Simulation summary

r2SCAN meta-GGA predicts that a Si dangling bond back-bonded to three C atoms near the SiO2/4H-SiC(11-20) interface (0.8 Å into the 4H-SiC from interface 2, total charge +1, reaction: Si-H + H on an anion → bare Si + H2) (remark: one path at one site in one model; the H2 is bound to the site; the same calculation in HSE06 missed its lab check) has an energy of the initial state relative to the neutral dangling bond alone, H2 in the gas and a hole at the valence edge of 4H-SiC of -1.78 eV, an energy of the transition state relative to the neutral dangling bond alone, H2 in the gas and a hole at the valence edge of 4H-SiC of -0.83 eV and an energy of the final state relative to the neutral dangling bond alone, H2 in the gas and a hole at the valence edge of 4H-SiC of -0.97 eV.